Calculated properties

When the (001) surface of tetragonal LiUN2 (lithium uranium nitride) (I41/amd, No. 141) (5.5-Å-thick slab) is calculated with DFT (r2SCAN), the net magnetic moment is 0.25 μB per atom.